Si, F$_\text{i}$–Vac$_\text{Si}$ center, charge 0, spin 1/2, about Cs symmetry, nucleus: Si with 3 Si at 2.32 to 2.33 Å, with the most spin; hybrid DFT (HSE06); Voronoi spin population of the atom: 0.554 electrons; l = 0 projected spin population in the atom's PAW sphere: 0.034 electrons; atomic p spin population ρ$_{p}$ (PAW sphere): 0.196 electrons; N$_{d}$↑ − N$_{d}$↓ in the atom's PAW sphere: -0.002 electrons